Relaxed structures from a DFT study of the reaction Cu(iPr-amd)* → Cu* + iPr-amd* on Al-terminated θ-CuAl2(001) precovered with 5.5 C2H5 per nm²

They can include metastable forms and reference structures, such as a clean host or a free molecule. Learned potentials proposed many of the starting structures, and made any amorphous part.

A slab (Al80C20Cu30H50), relaxed in rev-vdW-DF2 with the first 60 atoms held:
180
Lattice="13.5152 0 0 0 13.5152 0 0 0 27.5" pbc="T T F"
Al 2.275 0.068 6
Al 5.474 0.428 6
Al 13.447 2.275 6
Al 3.131 2.635 6
Al 7.681 2.771 6
Al 10.88 3.131 6
Al 5.338 4.978 6
Al 8.537 5.338 6
Al 13.087 5.474 6
Al 2.771 5.834 6
Al 10.744 7.681 6
Al 0.428 8.041 6
Al 4.978 8.177 6
Al 8.177 8.537 6
Al 2.635 10.384 6
Al 5.834 10.744 6
Al 10.384 10.88 6
Al 0.068 11.24 6
Al 8.041 13.087 6
Al 11.24 13.447 6
Cu 0 0 7.218
Cu 9.461 1.352 7.218
Cu 5.406 2.703 7.218
Cu 1.352 4.055 7.218
Cu 10.812 5.406 7.218
Cu 6.758 6.758 7.218
Cu 2.703 8.109 7.218
Cu 12.164 9.461 7.218
Cu 8.109 10.812 7.218
Cu 4.055 12.164 7.218
Al 3.987 0.924 8.435
Al 7.186 1.284 8.435
Al 11.736 1.419 8.435
Al 1.419 1.779 8.435
Al 9.393 3.627 8.435
Al 12.591 3.987 8.435
Al 3.627 4.122 8.435
Al 6.826 4.482 8.435
Al 1.284 6.33 8.435
Al 4.482 6.69 8.435
Al 9.033 6.826 8.435
Al 12.232 7.186 8.435
Al 6.69 9.033 8.435
Al 9.889 9.393 8.435
Al 0.924 9.529 8.435
Al 4.122 9.889 8.435
Al 12.096 11.736 8.435
Al 1.779 12.096 8.435
Al 6.33 12.232 8.435
Al 9.529 12.591 8.435
Cu 0 0 9.653
Cu 9.461 1.352 9.653
Cu 5.406 2.703 9.653
Cu 1.352 4.055 9.653
Cu 10.812 5.406 9.653
Cu 6.758 6.758 9.653
Cu 2.703 8.109 9.653
Cu 12.164 9.461 9.653
Cu 8.109 10.812 9.653
Cu 4.055 12.164 9.653
Al 13.127 5.501 10.733
Al 7.955 13.091 10.742
Al 5.405 0.426 10.836
Al 13.476 2.264 10.832
Al 3.108 2.565 10.838
Al 7.66 2.78 10.79
Al 10.906 3.099 10.787
Al 8.503 5.317 10.795
Al 10.726 7.701 10.801
Al 4.963 8.249 10.8
Al 8.183 8.548 10.799
Al 10.373 10.839 10.848
Al 2.286 0.057 10.909
Al 5.348 4.965 10.853
Al 2.737 5.839 10.867
Al 0.442 8.079 10.86
Al 5.838 10.792 10.873
Al 0.15 11.221 10.856
Al 11.237 13.452 10.852
Al 2.691 10.357 11.017
Cu 9.461 1.365 12.087
Cu 1.332 4.007 12.13
Cu 10.738 5.387 12.085
Cu 6.771 6.737 12.099
Cu 8.107 10.791 12.108
Cu 13.47 0.057 12.171
Cu 5.419 2.689 12.153
Cu 2.625 8.1 12.218
Cu 12.166 9.411 12.15
Cu 4.093 12.112 12.222
Al 12.41 6.929 12.929
Al 7.205 1.071 12.968
Al 9.133 3.679 12.971
Al 12.426 3.869 12.967
Al 3.657 4.162 13.006
Al 4.494 6.677 13.023
Al 9.089 7.034 12.966
Al 6.556 9.044 12.987
Al 11.981 11.733 12.985
Al 9.488 12.586 13.02
Al 1.756 12.129 13.132
Al 4.595 0.698 13.465
Al 11.491 1.249 13.537
Al 6.587 4.608 13.523
Al 9.963 9.662 13.504
Al 6.356 11.918 13.529
Al 0.724 1.969 13.575
Al 1.575 6.088 13.565
Al 4.039 9.833 13.558
Al 0.636 8.829 13.663
C 1.523 11.859 15.095
H 2.312 2.836 15.281
H 1.708 10.808 15.347
H 12.854 11.815 15.31
C 4.145 0.829 15.402
C 1.262 2.537 15.439
H 4.155 8.19 15.365
C 3.672 9.187 15.447
H 12.64 9.753 15.393
H 3.05 0.807 15.471
C 11.07 1.13 15.514
H 9.078 2.054 15.519
H 0.71 3.493 15.451
C 6.653 4.835 15.531
H 2.596 8.954 15.493
C 9.799 9.434 15.504
C 6.688 11.789 15.518
H 2.381 12.406 15.523
H 0.053 13.41 15.518
C 1.641 6.048 15.579
H 8.499 6.024 15.612
H 12.811 8.03 15.578
C 13.396 8.97 15.566
H 8.738 9.148 15.64
H 8.461 13.089 15.581
H 4.433 2.978 15.69
H 7.014 6.995 15.662
H 10.376 8.517 15.726
H 7.204 10.831 15.703
C 0.223 12.346 15.716
H 10.728 0.114 15.774
H 10.406 3.204 15.782
H 4.491 13.396 15.849
H 7.106 3.907 15.921
H 5.633 4.882 15.942
H 0.745 5.472 15.88
H 1.412 7.085 15.852
H 6.957 0.389 16.003
H 12.023 1.271 16.045
C 10.063 2.176 16
C 7.463 6.045 15.999
H 5.72 11.72 16.032
H 3.751 6.203 16.125
C 7.495 12.949 16.099
C 4.699 2.024 16.17
H 5.797 2.01 16.223
H 3.127 4.547 16.17
H 9.642 11.483 16.263
C 2.865 5.595 16.37
C 10.17 10.547 16.486
H 11.246 10.772 16.466
C 1.122 1.889 16.816
C 4.114 9.828 16.761
H 0.189 12.198 16.81
H 1.636 0.922 16.9
H 5.208 9.854 16.853
H 3.745 10.861 16.868
C 0.497 9.164 16.954
H 1.087 10.085 17.044
H 0.071 1.724 17.093
H 9.898 2.117 17.09
H 7.539 6.092 17.1
H 4.321 2.063 17.207
H 1.152 8.331 17.249
H 7.728 12.806 17.169
H 2.703 5.685 17.459
H 9.919 10.271 17.526
H 1.553 2.551 17.587
H 3.729 9.258 17.624
H 13.211 9.22 17.712
